Task: estimate the r2SCAN result for Au2 Mn3 Pd3 in Pmmm, no. 47.
Answer: product of resistivity and electron mean free path along the least favourable axis 39.5 ×10⁻¹⁶ Ω m² and spin polarization of the current 34 %